First-principles data

1. Re3 Si1 (No. 225): MACE-MPA-0 (machine-learned potential) isotropic aggregate V_P 5.325 km/s, speed of sound (shear waves, polycrystal) 2.008 km/s, Debye temperature (elastic) 279.9 K
2. Cd2 Hg1 Se4 Zn1 (No. 6): DFT (LDA) calculated bandgap energy 0.00 eV
3. Au3 Lu2 Y1 (No. 123): DFT-HSE06 DOS within ~0.2 eV of E_F 0.415 states/eV per atom
4. Ag7 Pt3 (No. 12), -0.75% (001) biaxial strain: DFT-HSE06 DOS within ~0.2 eV of E_F 0.256 states/eV per atom
5. Pt2 S3 Se3 Ti1 (No. 156): HSE06+D3 cell parameter a 3.567 Å, lattice constant c 16.92 Å, mass density 6.867 g/cm^3, average nearest-neighbor distance 2.434 Å, shortest bond length from Pt to its first coordination sphere 2.390 Å, maximum first-shell bond length around platinum 2.459 Å
6. Au1 Ni3 S1 (No. 221): PBEsol+DMFT maximum dynamically screened moment of a d shell in the paramagnetic state 0.243 Bohr magnetons, largest instantaneous d-shell magnetic moment 0.971 Bohr magnetons, mass enhancement factor 1.783
7. Cd1 Pb4 Se3 Te2 (No. 8): DFT-PBEsol minimum optical phonon frequency ω_min at the Γ point (imaginary modes negative) 39.36 cm⁻¹
8. K1 Li1 P1 Rb1 (No. 186): DFT-PBEsol V/N 30.1 Å³ per atom
9. Cd3 Cl3 Sb1 (No. 221): WC DOS within ~0.2 eV of E_F 0.115 states/eV per atom
10. O8 Pb5 S1 (No. 14), -1% (001) biaxial strain: DFT-PBEsol (remark: without LO-TO splitting) maximum zone-center phonon frequency (no LO-TO splitting) 1067 cm⁻¹
11. Hg1 Mg1 Se1 Te1 (No. 156): DFT-PBEsol V/N 30.7 Å³ per atom
12. inverse spinel NiGa2O4 (No. 74): DFT-r2SCAN maximum local spin moment 1.648 Bohr magnetons, median optical transition energy 9.685 eV
13. Ge2 Ir1 Pd1 Si2 (No. 166): MACE-MPA-0 (machine-learned potential) minimum optical phonon frequency ω_min at the Γ point (imaginary modes negative) 41.41 cm⁻¹
14. ordered GeSe0.5Te0.5, atomically thin sheet: GW (G0W0 from r2SCAN) calculated smallest valence-to-conduction band gap at the same k-point 1.125 eV
15. HfTiV2Pd12 (I4/mmm): DFT-PBEsol mass density 11.44 g/cm^3, average nearest-neighbor distance 2.725 Å, cell parameter a 5.482 Å, lattice constant c 15.50 Å, mean Hf-site bond distance (CN = 12) 2.761 Å
16. Au1 Cr1 Se4 (No. 10), uud spin arrangement: DFT-PBEsol average nearest-neighbor distance 2.479 Å
17. Al7 P6 Sb1 (No. 8), -0.75% [010] uniaxial strain: DFT-HSE06 calculated bandgap energy 1.13 eV
18. open-framework Si (Si24) (Cmcm), +1.6% uniaxial strain along [001], other dimensions held: GFN1-xTB (tight binding) harmonic mean of the directional hole effective masses 0.451 mₑ, strain energy 2.101 meV atom⁻¹, σ (uniaxial, tension positive) 1.738 GPa; vs measured: unstrained Si (Fd-3m): hole mass 0.49 m_e (300 K)
19. Fe1 Mg1 O2 (No. 123): DFT-r2SCAN mass density 4.875 g/cm^3, average nearest-neighbor distance 2.111 Å, cell parameter a 2.986 Å, lattice constant c 4.284 Å, mean Fe-site bond distance (CN = 4) 2.111 Å
20. Al1 Ga1 In2 Zr4 (No. 65), -1% (001) biaxial strain: DFT-r2SCAN calculated bandgap energy 0.00 eV
21. Sr2YBiO2Te3 (Cm), +2.4% biaxial strain in the (001) plane: DFT-PBEsol (remark: doubtful) harmonic mean of the directional hole effective masses 0.591 mₑ
22. Cd3 S3 Te2 Zn2 (No. 119): DFT-PBEsol harmonic mean of the directional hole effective masses 0.209 mₑ, G_VRH 19.48 GPa, E_Hill 52.44 GPa, elastic constant C11 89.78 GPa, elastic constant C12 31.65 GPa
23. Hf3 N8 Sc3 W1 (No. 166): DFT-PBEsol formation enthalpy -1.76 eV per atom
24. WNb2Ge2Si4 (C2/m): MS-B86bl (remark: doubtful: it includes the strain energy of another functional's geometry) formation enthalpy -0.33 eV per atom